Calculated properties

* LaHTeSe (Pm): LDA (remark: doubtful) orientationally averaged effective hole mass (harmonic average) 0.543 m₀
* SrMg2P2O8 (R-3): HSE06+BSE binding energy E_bind of the lowest momentum-direct exciton 0.800 eV, refractive index at λ = 589 nm from the Bethe–Salpeter equation 1.724
* Sn3GeS6Se2 (P3m1): LDA calculated lowest direct band-gap energy E_dir 0.671 eV
* CaMgSe2 (C2/m): r²SCAN average volume per atom 28.0 Å³ per atom
* Nb4Cu (Fmmm): PET-OMat-S (machine-learned potential) G_H 40.85 GPa, VRH-averaged elastic modulus E 113.1 GPa, ν_H 0.384, speed of sound (longitudinal, polycrystalline) 5.079 km/s, transverse elastic wave velocity in the polycrystal 2.203 km/s, Debye temperature derived from elastic moduli 287.2 K
* Mn5Hg3S8 (P3m1): r²SCAN (remark: not the ground state) lowest zone-center optical phonon frequency (negative if imaginary) 16.26 cm⁻¹
* Cd4HgSe5 (I-4): PBEsol formation energy per atom -0.49 eV/atom
* Cs2TeCl4I2 (I4/m): r²SCAN lowest zone-center optical phonon frequency (negative if imaginary) 13.96 cm⁻¹, ε_∞ (isotropic average) 3.793, directionally averaged long-wavelength refractive index 1.948, birefringence (n_e − n_o) 0.295
* SrBaNI (P-3m1): vdW-DF-cx G_H 26.00 GPa, VRH-averaged elastic modulus E 66.03 GPa, elastic constant C11 78.50 GPa, elastic constant C12 32.90 GPa, elastic constant C13 28.41 GPa
* LiLaRhSb (F-43m): LDA average volume per atom 19.0 Å³ per atom
* Ag2CoSn (P6_3/mmc), fixed Mg2CoSn cell: mTASK density of states N(E) averaged over approximately E_F ± 0.2 eV 0.422 states/eV per atom, spin polarization near the Fermi level -33.64 %, highest spin magnetic moment among all atomic sites 1.783 μ_B
* Zr6Ga2Al (P-62m): SCAN calculated bandgap energy 0.00 eV
* InGaAl4N6 (Cm): PBEsol G_H 100.4 GPa, VRH-averaged elastic modulus E 255.2 GPa, ν_H 0.271, Vickers hardness (empirical model) 15.16 GPa, speed of sound (longitudinal, polycrystalline) 8.348 km/s
* HgZn4Te4S (I-4): PBEsol electron effective mass m* 0.08 m₀
* delafossite PdCoO2 (R-3m), +0.5% uniaxial strain along [0001]: WC density of states N(E) averaged over approximately E_F ± 0.2 eV 0.180 states/eV per atom, ⟨v_F⟩ 4.805 10⁵ m/s
* NaLiSrSiO4 (I-4), biaxially strained by -2% in the (001) plane: PBEsol (remark: without LO-TO splitting) maximum zone-center phonon frequency (no LO-TO splitting) 865 cm⁻¹